Simulation summary

According to HSE06 hybrid DFT, the lead chloride PbCl₂ [P2₁/m, no. 11] ((100) plane strained biaxially by +0.5%) (remark: without LO-TO splitting) has a highest phonon wavenumber at q = 0 (without LO–TO splitting) of 188 cm⁻¹.
At the DFT (PBEsol) level, cubic Laves phase Co₂Nb (ε_biax = +3% in the (001) plane, all other strains zero) (remark: without LO-TO splitting) shows a highest phonon wavenumber at q = 0 (without LO–TO splitting) of 321 cm⁻¹.
At the DFT (PBEsol) level, ordered ZnTe₀.₅Se₀.₅ [Cm, no. 8] ((001) plane strained biaxially by +1.6%) (remark: without LO-TO splitting) shows a highest phonon wavenumber at q = 0 (without LO–TO splitting) of 234 cm⁻¹.
At the MACE-MPA-0 (machine-learned potential) level, the indium hafnium oxide In₄HfO₈ [C2/m, no. 12] (remark: without LO-TO splitting) shows a highest phonon wavenumber at q = 0 (without LO–TO splitting) of 688 cm⁻¹.
At the HISS level, the lanthanum copper sulfide LaCuS₂ [P3m1, no. 156] (+1.5% shear deformation between [0001] and [1-100]) (remark: without LO-TO splitting) shows a highest phonon wavenumber at q = 0 (without LO–TO splitting) of 318 cm⁻¹.
According to r2SCAN meta-GGA, SrYAl₄ intermetallic [I-4m2, no. 119] (remark: without LO-TO splitting) has a highest phonon wavenumber at q = 0 (without LO–TO splitting) of 397 cm⁻¹.
According to r2SCAN meta-GGA, the indium gallium arsenide InGa₂As₃ [Imm2, no. 44] (remark: without LO-TO splitting) has a highest phonon wavenumber at q = 0 (without LO–TO splitting) of 260 cm⁻¹.
According to PET-OMat-S (machine-learned potential), Co₅Ni intermetallic [P4/mmm, no. 123] (remark: without LO-TO splitting) has a highest phonon wavenumber at q = 0 (without LO–TO splitting) of 251 cm⁻¹.
According to MACE-MPA-0 (machine-learned potential), chalcopyrite GaCuTe₂ (+0.75% [001] uniaxial strain) (remark: without LO-TO splitting) has a highest phonon wavenumber at q = 0 (without LO–TO splitting) of 192 cm⁻¹.
At the DFT (PBEsol) level, the lanthanum gold zinc boride LaAu₂Zn₂B [P4/mmm, no. 123] (remark: without LO-TO splitting) shows a highest phonon wavenumber at q = 0 (without LO–TO splitting) of 400 cm⁻¹.
According to DFT-LDA, the potassium aluminum tin oxide KAlSnO₄ [I-4, no. 82] (remark: doubtful: it relaxed to a cell whose proportions differ from the given one's by over 8%; without LO-TO splitting) has a highest phonon wavenumber at q = 0 (without LO–TO splitting) of 786 cm⁻¹.
According to HSE06 hybrid DFT, the molybdenum silicide Mo₂Si [P-31m, no. 162] (remark: without LO-TO splitting) has a highest phonon wavenumber at q = 0 (without LO–TO splitting) of 467 cm⁻¹.
According to CHGNet 0.3.0 (machine-learned potential), Ag3PS4 [Pmn21] (+1% biaxial strain in the (001) plane) (remark: without LO-TO splitting) has a highest phonon wavenumber at q = 0 (without LO–TO splitting) of 389 cm⁻¹.
At the PET-OMat-S (machine-learned potential) level, Cd₅Mg₂STe₆ [R3m, no. 160] (remark: without LO-TO splitting) shows a highest phonon wavenumber at q = 0 (without LO–TO splitting) of 342 cm⁻¹.
According to HSE06 hybrid DFT, Sc2IrCu [Fm-3m] (remark: without LO-TO splitting) has a highest phonon wavenumber at q = 0 (without LO–TO splitting) of 273 cm⁻¹.
At the r2SCAN meta-GGA level, MgHfPtZn intermetallic [F-43m, no. 216] ((001) plane strained biaxially by -0.75%) (remark: without LO-TO splitting) shows a highest phonon wavenumber at q = 0 (without LO–TO splitting) of 275 cm⁻¹.